DFT results

Q: What does r2SCAN+rVV10 give for Sn2TaS2 (P63/mmc)?
A: The Sn 5s orbital occupancy per atom is 1.7, the band center ε_5s − E_F of occupied Sn states is -6.29 eV, the Sn 5p orbital occupancy per atom is 2.2, the band center ε_5p − E_F of occupied Sn states is -3.21 eV, the Ta 5d orbital occupancy per atom is 3.9 and the S 3p orbital occupancy per atom is 4.5.

Q: What does r2SCAN+rVV10 give for Cs2CuI2Cl4 (I4/mmm)?
A: The Cs 5p orbital occupancy per atom is 6.0, the band center ε_5p − E_VBM of occupied Cs states is -7.14 eV, the Cu 3d orbital occupancy per atom is 9.3, the band center ε_3d − E_VBM of occupied Cu states is -2.83 eV, the I 5p orbital occupancy per atom is 5.0 and the band center ε_5p − E_VBM of occupied I states is -2.06 eV.